optB88-vdW//rev-vdW-DF2 predicts that the surface reaction CHCHCCHO_ads → CHCHCCH_ads + O_ads on single-crystal Cu(111) (remark: not checked against measurements) has a surface reaction energy ΔE, each adsorbate in its own cell of 0.95 eV.
RPBE//rev-vdW-DF2 gives the decomposition of surface-bound CH4 to surface-bound CH3 and H on Ir(111) with 7.8 coadsorbed CH per nm² (lateral cell area: 1.03 nm²) (remark: not checked against measurements) a surface reaction energy ΔE, each adsorbate in its own cell of 0.89 eV.
r2SCAN+rVV10 gives the reaction RuCpEt(CO)2 → Ru(C5H5)Et(CO)* + CO* (RuCpEt(CO)2 = dicarbonyl(cyclopentadienyl)(ethyl)ruthenium) on pristine W(110) (slab cell with a surface area of 1.13 nm²) (remark: not checked against measurements) a reaction energy to the adsorbed products, relative to the separated reactants of -5.11 eV.
RPBE//rev-vdW-DF2 predicts that the surface reaction MoOI2_ads → MoOI_ads + I_ads on single-crystal Mo(111) (remark: this method puts whole depositions too far uphill; a bond is so stretched that an adsorbate may be little more than its pieces) has a surface reaction energy ΔE, each adsorbate in its own cell of -0.42 eV.